## WMoTe4 [Pm]
SevenNet-l3i5 (machine-learned potential) results
remark: doubtful: it includes the strain energy of another functional's geometry
formation energy: -0.20 eV/atom

## C5GeSi4Sn2 [Pm], +1% strain along [100], no Poisson relaxation
LDA results
density of states within about 0.4 eV of the Fermi level: 0.086 states/eV per atom

## BaHf2O6Sr [P4/mmm], ε_biax = +1% in the (001) plane
PBEsol results
electron effective mass: 0.49 m_e

## Ga3P2As [Cc]
HSE06@PBE results
calculated band gap: 2.12 eV